Computed values

## K2PbCl6 in Fm-3m, start: r²SCAN
G0W0 from r2SCAN results
lowest direct r2SCAN+G0W0 bandgap: 3.36 eV
minimum direct gap minus fundamental gap from G0W0 on top of r2SCAN: 0.00 eV

## K2NaGaAs2 in Ibam, start: r²SCAN
G0W0 from r2SCAN results
lowest direct r2SCAN+G0W0 bandgap: 1.93 eV
minimum direct gap minus fundamental gap from G0W0 on top of r2SCAN: 0.00 eV

## KP3O8 in P-3
G0W0 from r2SCAN results
lowest direct r2SCAN+G0W0 bandgap: 9.25 eV
minimum direct gap minus fundamental gap from G0W0 on top of r2SCAN: 0.14 eV

## InSBr in Pmn21
G0W0 from r2SCAN results
lowest direct r2SCAN+G0W0 bandgap: 3.57 eV
minimum direct gap minus fundamental gap from G0W0 on top of r2SCAN: 0.02 eV

## MgTeO3 in R-3, start: r²SCAN
G0W0 from r2SCAN results
lowest direct r2SCAN+G0W0 bandgap: 6.10 eV
minimum direct gap minus fundamental gap from G0W0 on top of r2SCAN: 0.39 eV

## LiYSiSe4 in Ama2
G0W0 from r2SCAN results
lowest direct r2SCAN+G0W0 bandgap: 3.03 eV
minimum direct gap minus fundamental gap from G0W0 on top of r2SCAN: 0.00 eV

## YAsOSe2 in P21/m
G0W0 from r2SCAN results
lowest direct r2SCAN+G0W0 bandgap: 0.56 eV
minimum direct gap minus fundamental gap from G0W0 on top of r2SCAN: 0.00 eV

## Na2PdP2 in P21/c, start: r²SCAN
G0W0 from r2SCAN results
lowest direct r2SCAN+G0W0 bandgap: 1.26 eV
minimum direct gap minus fundamental gap from G0W0 on top of r2SCAN: 0.68 eV

## Mg3NF3 in Pm-3m
G0W0 from r2SCAN results
lowest direct r2SCAN+G0W0 bandgap: 7.12 eV
minimum direct gap minus fundamental gap from G0W0 on top of r2SCAN: 0.00 eV